First-principles data

α-quartz silica (P3_221), C–F defect pair (C_{Si}–F_{O}), charge -1, C1 symmetry, local vibrational mode: the highest of 3, in a phonon gap
functional: RPBE at r2SCAN's lattice
remark: its lab check passed, but had no case like this
wave number within the harmonic approximation: 954 cm⁻¹

clean Si(001)-2×1, gain peak (mostly the Si-H stretch of SiH bonded to C and two Si) in the infrared difference spectrum (after less before, reacting groups only, field normal to the surface, 20 cm-1 line width) of the step SiH4(g) → SiH3* + H* (at the two atoms of one dimer (bare Si and bare C)), 2.4 nm² cell
functional: r2SCAN+rVV10
remark: the structure has an imaginary mode, so may not be a minimum; the product may have lower forms
wave number (harmonic): 2169 cm⁻¹